Simulation summary

At the PBEsol+SOC level, iridium on the cobalt site (site 4 of 4) in Co3Fe2 (space group P-6m2) (16.7% Ir) shows a density of states within about 0.4 eV of the Fermi level of 1.457 states/eV per atom, a net spin moment of the cell of 17.82 μB, a largest spin moment on one atom of 2.463 μB and a largest orbital moment on one atom, in size of 0.084 μB.